* fluorinated α-Al2O3(0001) surface with 15.3 bridging F atoms per nm², surface Al atom (bonded to 2 F and 3 O, and to N of the adsorbate; 0.8 Å below the adsorbate-free surface's top heavy atom; one of 2 alike) beside reacted NH (turned into FHN (with F from the slab, on Al)), surface coverage 0.73 nm⁻²: PBEsol ΔSCF on r2SCAN+rVV10 geometries (remark: its lab check passed, but had no case like this; its calibration, in a metal, may not carry over; other products may be lower) Al 2p3/2 XPS binding energy referred to the vacuum level of the surface before adsorption and calibrated to a single measured peak 80.87 eV